Simulation summary

| crystal | case | functional | remark | O 1s XPS binding energy shift (initial-state approximation) referenced to the mean of all O sites in the defect-free film [eV] | initial-state O 1s core-level shift (CLS) from the same atom's binding energy in the pristine structure [eV] |
|---|---|---|---|---|---|
| amorphous-phase InGaZnO4 | O atom (bonded to 1 Ga and 2 Zn; 2.82 Å from the defect) at an O vacancy holding one H (charge +1; as H on metal; the missing O was bonded to 3 In and 1 Zn; nearest metals Zn at 1.9 Å, In at 2.0 Å, In at 2.4 Å, In at 2.4 Å and Ga at 3.5 Å) | r2SCAN | not checked against measurements; a learned potential made the glass; without the cell's charged background, about 0.2 eV higher per unit of positive charge; with the core hole its sign may differ | 0.70 | 0.33 |